Task: estimate the GW (G0W0 from PBE) result for Ga4ScYN6 [Cm].
Answer: calculated Eg^dir 3.559 eV